diamond cubic Si in Fd-3m, Co substitutional, charge -1, spin 1, about Cs symmetry, nucleus: Si with 1 Co at 2.33 Å and 3 Si at 2.34 to 2.37 Å, 2.33 Å from the atom with the most spin
functional: PBEsol on HSE06 geometries
remark: rough, as it's sensitive to the k-mesh; the isotropic part lacks core polarization
isotropic ²⁹Si hyperfine parameter A_iso: 7.85 MHz
b(²⁹Si) (A∥ = a + 2b): -1.14 MHz

alpha-quartz SiO2 in P3_221, interstitial H atom next to interstitial O, charge 0, spin 1/2, about C1 symmetry, nucleus: Si with 4 O at 1.59 to 1.63 Å, 3.14 Å from the atom with the most spin
functional: PBEsol on HSE06 geometries
remark: the isotropic part lacks core polarization
isotropic ²⁹Si hyperfine parameter A_iso: 2.23 MHz
b(²⁹Si) (A∥ = a + 2b): 0.42 MHz

4H-SiC, substitutional O on the C site next to an interstitial H atom, 4H polytype, charge 0, spin 1/2, on the quasi-cubic site of C, about C1 symmetry, nucleus: Si with 4 C at 1.86 to 1.89 Å, 2.93 Å from the atom with the most spin
functional: DD-PBE0 on HSE06 geometries
remark: this charge is never the stable one; the isotropic part lacks core polarization
isotropic ²⁹Si hyperfine parameter A_iso: -20.6 MHz
b(²⁹Si) (A∥ = a + 2b): -2.11 MHz

β-Si3N4, substitutional Cr on the Si site, charge +1, spin 1/2, about Cs symmetry, nucleus: Si with 4 N at 1.72 to 1.76 Å, 3.11 Å from the atom with the most spin, mean of 2 alike
functional: r2SCAN on HSE06 geometries
remark: the isotropic part lacks core polarization
isotropic ²⁹Si hyperfine parameter A_iso: -2.48 MHz
b(²⁹Si) (A∥ = a + 2b): -0.61 MHz

zinc blende Si0.5Ge0.5, substitutional N on the Si site, an ordered alloy, charge 0, spin 1/2, about Td symmetry, nucleus: Si with 4 Ge at 2.40 to 2.42 Å, 6.2 Å from the atom with the most spin, mean of 12 alike
functional: DFT-HSE06
remark: the isotropic part lacks core polarization
isotropic ²⁹Si hyperfine parameter A_iso: -12.0 MHz
b(²⁹Si) (A∥ = a + 2b): -0.63 MHz

InGaZnO4 in P2/m, substitutional Si on the Ga site next to a vacant In site, Ga and Zn ordered in rows, charge -1, spin 1/2, on the In site with 6 O at a mean 2.19 Å, about C1 symmetry, nucleus: Si with 4 O at 1.62 to 1.68 Å, part of the defect, 3.82 Å from the atom with the most spin
functional: DD-PBE0 on HSE06 geometries
remark: the isotropic part lacks core polarization
isotropic ²⁹Si hyperfine parameter A_iso: 0.20 MHz
b(²⁹Si) (A∥ = a + 2b): -0.27 MHz

HfSiO4 in I4_1/amd, oxygen–silicon divacancy, charge -1, spin 1/2, about C1 symmetry, nucleus: Si with 4 O at 1.62 to 1.63 Å, 3.74 Å from the atom with the most spin
functional: r2SCAN on HSE06 geometries
remark: this charge is never the stable one; the isotropic part lacks core polarization
isotropic ²⁹Si hyperfine parameter A_iso: -27.4 MHz
b(²⁹Si) (A∥ = a + 2b): -2.96 MHz

bixbyite In2O3 in Ia-3, substitutional Si on the In site next to interstitial O, charge 0, spin 1/2, on the In site with 6 O at a mean 2.19 Å, about C1 symmetry, nucleus: Si with 4 O at 1.62 to 1.68 Å, part of the defect, 3.49 Å from the atom with the most spin
functional: r2SCAN on HSE06 geometries
remark: this charge is never the stable one; the isotropic part lacks core polarization
isotropic ²⁹Si hyperfine parameter A_iso: -7.54 MHz
b(²⁹Si) (A∥ = a + 2b): -3.63 MHz

ZrSiO4 in I4_1/amd, vacant Zr site, charge -3, spin 1/2, about Cs symmetry, nucleus: Si with 4 O at 1.58 to 1.66 Å, 3.24 Å from the atom with the most spin
functional: r2SCAN on HSE06 geometries
remark: this charge is never the stable one; the state is in doubt; the isotropic part lacks core polarization
isotropic ²⁹Si hyperfine parameter A_iso: 2.18 MHz
b(²⁹Si) (A∥ = a + 2b): -0.28 MHz

Si2N2O in Cmc21, Ge on Si's site, charge -1, spin 1/2, about C1 symmetry, nucleus: Si with 1 O at 1.63 Å and 3 N at 1.69 to 1.74 Å, 3.1 Å from the atom with the most spin
functional: r2SCAN on HSE06 geometries
remark: this charge is never the stable one; the isotropic part lacks core polarization
isotropic ²⁹Si hyperfine parameter A_iso: -9.83 MHz
b(²⁹Si) (A∥ = a + 2b): -1.18 MHz